Formula & Space group & Case & Theory & Mean outward NN displacement Δr around the defect [Å] & max. displacement of host atoms [Å] \\
\hline
C6GeSi6Sn & Cm & neutral silicon vacancy (site 3 of 6), 42 atoms/cell & GGA-PBE & 0.364 & 0.433 \\
HfN5NbZr3 & Cm & neutral nitrogen vacancy (next to 1 Hf and 5 Zr), 30 atoms/cell & GGA-PBEsol & 0.050 & 0.055 \\